{"formula": "MgZnSeS", "sg": "I41md", "xc": "PET-MAD-S 1.6 (machine-learned potential)", "lowest optical phonon frequency at Γ (imaginary shown as negative) [cm⁻¹]": -70.97}
{"formula": "Hf3Al2B4", "sg": "R32", "case": "+1.6% uniaxial strain along [1-100]", "xc": "DFT (r2SCAN)", "lowest optical phonon frequency at Γ (imaginary shown as negative) [cm⁻¹]": 112.7}
{"formula": "CaAuHg₃", "sg": "I4mm", "xc": "DFT (r2SCAN)", "lowest optical phonon frequency at Γ (imaginary shown as negative) [cm⁻¹]": 24.65}
{"formula": "CdPbF6", "sg": "R-3", "xc": "SevenNet-l3i5 (machine-learned potential)", "lowest optical phonon frequency at Γ (imaginary shown as negative) [cm⁻¹]": 89.43}
{"formula": "Sr2CdBr6", "sg": "P-31m", "case": "at 1.5 GPa", "xc": "r2SCAN+D3(BJ)", "lowest optical phonon frequency at Γ (imaginary shown as negative) [cm⁻¹]": -28.92}
{"formula": "Pd3Si2", "sg": "P-3m1", "xc": "PET-OMAD-S (machine-learned potential)", "lowest optical phonon frequency at Γ (imaginary shown as negative) [cm⁻¹]": 94.47}
{"formula": "PdS2Cl6", "sg": "P-1", "case": "at 1 GPa", "xc": "r2SCAN+D3(BJ)", "remark": "doubtful: it relaxed to a cell whose proportions differ from the given one's by over 8%", "lowest optical phonon frequency at Γ (imaginary shown as negative) [cm⁻¹]": 59.30}
{"formula": "Au₂MgSiS₄", "sg": "Pmn2₁", "xc": "DFT-PBEsol", "lowest optical phonon frequency at Γ (imaginary shown as negative) [cm⁻¹]": 20.41, "orientationally averaged electronic relative permittivity ε_r,∞": 7.505, "mean long-wavelength refractive index": 2.740}
{"formula": "ordered InSe₀.₇₅S₀.₂₅", "sg": "R3m", "xc": "rVV10", "lowest optical phonon frequency at Γ (imaginary shown as negative) [cm⁻¹]": 19.79}
{"formula": "ordered InAs₀.₄Sb₀.₆", "sg": "Imm2", "case": "(001) plane strained biaxially by -3%", "xc": "DFT (r2SCAN)", "lowest optical phonon frequency at Γ (imaginary shown as negative) [cm⁻¹]": 33.76}
{"formula": "HgZnS2", "sg": "Pmn21", "xc": "SevenNet-l3i5 (machine-learned potential)", "lowest optical phonon frequency at Γ (imaginary shown as negative) [cm⁻¹]": 28.44}
{"formula": "TiCoSi", "sg": "P6₃mc", "xc": "PET-OMat-S (machine-learned potential)", "lowest optical phonon frequency at Γ (imaginary shown as negative) [cm⁻¹]": 146.8}